First-principles data

At the GGA-PBEsol level, bismuth replacing selenium (site 2 of 3) in monoclinic ZnCr₂O₂Se₂ (space group No. 8) (1 in 8) shows a ΔE_sub of 2.03 eV.
At the r²SCAN+D3(BJ) level, a two-dimensional crystal of monoclinic NbWS₃Se (space group No. 8) (2 layers) shows a density of states within about 0.2 eV of the Fermi energy of 0.425 states/eV per atom.
At the rev-vdW-DF2 level, trigonal Tl₃As₅O₉ (space group No. 157) shows a cell parameter a of 8.405 angstrom, a c lattice constant of 5.423 angstrom, a density ρ of 5.665 g cm⁻³, a mean nearest-neighbour distance of 1.942 angstrom and an average interlayer spacing of 5.423 angstrom.
At the GGA-PBE level, lead replacing antimony (site 1 of 2) in a sheet of ScBiSb₂Te₆ (1 in 4) (remark: doubtful: the moment doesn't fit the electron count, so bands are partly filled on this k-mesh) shows a net magnetic moment of the simulation cell (spin only) of 0.577 μB and a largest local magnetic moment (spin contribution) of 0.068 μB.
According to vdW-DF-cx, the (010) surface of monoclinic zirconium dioxide (7.9 Å film) has an ionization energy of 3.54 eV.
At the rev-vdW-DF2 level, the (110) surface of chalcopyrite magnesium germanium phosphide (6.1 Å film) shows a conduction band minimum below the vacuum level of 4.79 eV.
According to HSE06+D3(BJ)-ATM, the (001) surface of baddeleyite-type titania (space group No. 14) (5.0 Å film) has a calculated Eg of 4.36 eV. Measurements on bulk TiO2 (anatase, I41/amd) find a band gap of 3.2 eV.
At the GGA-PBEsol level, antimony replacing germanium (site 1 of 2) in tetragonal HfZrGe₂O₈ (space group No. 119) (1 in 6) (remark: doubtful) shows a ΔE_sub of 3.45 eV.
At the GGA-PBE level, the (0001) surface of hexagonal La2O3 (space group P-3m1) (18.1 Å film) shows a specific surface energy of 0.67 J/m2.
At the GGA-PBE level, the (100) surface of tetragonal cesium lead tribromide (space group No. 140) (4.0 Å film) shows a conduction band minimum below the vacuum level of 3.68 eV.
According to GGA-PBE, trigonal TaMo₂SnSe₃S₅ (space group No. 156) (remark: doubtful: it includes the strain energy of another functional's geometry) has an excess enthalpy over a mechanical mixture of P-6m2 TaMo₂SnS₈ and P-6m2 TaMo₂SnSe₈ of 8.467 meV per atom.
According to r²SCAN, cubic Sn₃Ge₅ (space group No. 215) has a density of states within about 0.4 eV of the Fermi energy of 0.044 states/eV per atom.